amorphous Ga-Zn-O with Ga:Zn = 5:1, O atom (bonded to 3 Ga at 1.84 to 1.99 Å), quenched, defect-free, sample ID 7 | r2SCAN with semicore states (remark: such values missed their lab check; a learned potential made the glass) | oxygen-17 quadrupolar coupling C_Q 5.20 MHz
amorphous Ga-Zn-O with Ga:Zn = 1:5, 11 non-hydroxyl O atoms (those within 4 Å of the defect) at interstitial H (charge +1; as a hydroxyl; nearest metals Ga at 2.5 Å, Zn at 2.6 Å, Zn at 2.9 Å, Zn at 2.9 Å and Zn at 3.0 Å) | DFT (r2SCAN) (remark: not checked against measurements; a learned potential made the glass; without the cell's charged background, about 0.2 eV higher per unit of positive charge) | average initial-state O 1s BE shift vs. the same atoms in the defect-free cell 0.16 eV
the reaction Al(CH3)2Cl* → Al(CH3)Cl* + CH3* on Al-terminated θ-CuAl2(001) precovered with 2.2 hfac per nm², 1.83 nm² cell, hfac: hexafluoroacetylacetonate | rev-vdW-DF2 (remark: this method missed its lab check on clean surfaces' barriers; the layer has a lower arrangement that the search missed; counts from the reactant's rearranged layer; the top may be too high, as its layer is in a higher form than the reactant's; the search may have missed a lower arrangement of the layer) | ETS − E(gas-phase reactant) -0.33 eV
vacant As site near the interface of Al2O3 with As-terminated GaAs(001), interface 1, upper (001) surface of GaAs, As-terminated, adjoining Al2O3: site 0.7 Å within GaAs, bonded to 2 Al + 2 Ga | DFT (r2SCAN) (remark: one site in one model; includes a wider rearrangement of the stack; the defect moves or rebonds away from this site; the same calculation in HSE06 missed its lab check) | energy of the 0/-1 transition level relative to the valence-band edge of GaAs 0.16 eV
α-Al2O3, Ge_{Al}–C_{O}, lowest-energy configuration for each charge state | DD-r2SCAN (remark: not checked against measurements) | lowest principal value of the elastic dipole tensor for q = -1, EF = E_VBM (positive = expansive) 7.6 eV | intermediate principal double-force moment of the defect (elastic dipole, positive = expansive), charge -1, Fermi level at the top of the valence band 17.5 eV | elastic dipole tensor, max. principal value (q = -1, EF at VBM, > 0 for expansion) 20.9 eV
N2 O1 Si2 (Cmc21, No. 36), Sb_{Si} center, M_tot = 0 μ_B at q = -1, M_tot = 1 μ_B at q = -2 | hybrid DFT (HSE06) (remark: one charge is never the lowest (negative U); the same atoms are lower as another defect; such values missed their lab check) | full width at half maximum of the emission band at 0 K for hole capture at charge -2 0.55 eV
Ni2Al3 (P-3m1), Cd on Al's site, the lowest of the inequivalent sites, rich limits set by the pure elements or spontaneous vacancies, ignoring other compounds | RPBE on r2SCAN geometries (remark: not checked against measurements) | solution energy of Cd under Ni-rich conditions, relative to bulk Cd 0.47 eV | solution energy of Cd under Al-rich conditions, relative to bulk Cd 1.46 eV
amorphous oxide with a metal composition of In:Ga:Zn = 2:1:3, O atom (bonded to 2 In and 2 Zn; 3.20 Å from the defect) at an O vacancy (charge 0; the missing O was bonded to 1 In and 3 Zn; nearest metals In at 1.4 Å, Zn at 1.9 Å, Zn at 2.0 Å, Zn at 2.2 Å and Zn at 3.2 Å) | HSE06 on r2SCAN geometries (remark: such values missed their lab check; a learned potential made the glass) | oxygen-17 quadrupolar coupling C_Q 2.38 MHz